Calculated properties

With HSE06, we obtain for interstitial carbon ($\mathrm{C_{i}}$) in amorphous O-Te (33.3 at.% Te, balance O) (site-averaged) (remark: this method missed its lab check; a learned potential made the glass; only 3 of 6 sites gave a value; often inside a band) a vertical (Franck–Condon) +3 → +4 transition level above the VBM of -0.22 eV and an unrelaxed charge transition level, energy below E$_{CBM}$, +3 → +4 in the +3 geometry of 4.13 eV.
Calculations on the Mössbauer hyperfine parameters of 197Au in AuAs in P4$_{2}$/mmc with r2SCAN yield a quadrupole splitting (QS) at the Au site of 4.52 mm/s, an EFG V$_{zz}$ (Au) of 40.3 ×10²¹ V/m² and an asymmetry parameter of the electric field gradient at Au of 0.60.